DFT results

AgAu4Ba2Zn3 (space group P-4m2, no. 115) | r2SCAN | permittivity at 633 nm (ε1): -7.8 | permittivity at 633 nm (ε2): 17
GaNbRu2 (space group P4/mmm, no. 123) | r2SCAN | permittivity at 633 nm (ε1): 24 | permittivity at 633 nm (ε2): 29